crystal  space group  measured  method  formation energy [eV/atom]
Cu2In3Sn  Fmm2  -  r2SCAN meta-GGA  0.01
Ba2HNaPb  P4/mmm  -  r2SCAN meta-GGA  -0.56
NiSnS2Br2  R-3m  -  r²SCAN+rVV10  -0.61
FO3PSn  P1  -  r2SCAN meta-GGA  -2.21
HRbSe  P21/m  -  r2SCAN meta-GGA  -0.83
Fe7N  C2/m  -  r2SCAN meta-GGA  -0.03
BiB3O6  C2  -  r²SCAN+rVV10  -2.27
BiIMnTe2  R3m  -  r²SCAN+rVV10  -0.47
Ti3RhN  P4/mmm  -  r2SCAN meta-GGA  -1.17
AgO3Ta  F-43m  -  r2SCAN meta-GGA  -2.18
LiCoTiO4  Imma  -  r²SCAN+rVV10  -2.44
AcOI  P4/nmm  -  r²SCAN+rVV10  -3.11
Br4Li7N  Imm2  -  r2SCAN meta-GGA  -1.30
BaGe4  I4/mmm  -  r2SCAN meta-GGA  -0.23
Ca2LiTl  Fm-3m  -  r2SCAN meta-GGA  -0.36
AgKPt  Imma  -  r2SCAN meta-GGA  -0.16
Y5C3H4  R-3m  -  r2SCAN meta-GGA  -0.57
TlSe-type InKS2  -  -  r²SCAN+rVV10  -1.15
Ba2ZrTiO6  Fm-3m  -  r²SCAN+rVV10  -3.58
CaRbSb  P4/nmm  -  HSE06 hybrid DFT  -0.91
IrLi2Sn  F-43m  -  r2SCAN meta-GGA  -0.43
BiHfNi  F-43m  -  DFT-LDA  -0.29
MoTeTi  P4/nmm  -  r²SCAN+D4  -0.42
NbO4Y  I41/amd  -  HSE06 hybrid DFT  -3.20
O6PSrV  P21/c  -  r2SCAN meta-GGA  -2.82
Li2YCu2Si2  P63mc  -  r2SCAN meta-GGA  -0.46
As2IKO3  R3m  -  r²SCAN+rVV10  -1.44
PdAl  P213  PdAl (phase not stated): formation enthalpy = -180 kJ/mol  r²SCAN+rVV10  -0.92
BCLa  C2/m  -  r²SCAN+rVV10  -0.46
HfI2SiZr  P3m1  -  r²SCAN+rVV10  -0.94
B32 AlLi  -  formation enthalpy = -13 kcal/mol, or -0.282 eV/atom (298 K)  r2SCAN meta-GGA  -0.19
BrGaP  P-3m1  -  r²SCAN+rVV10  -0.61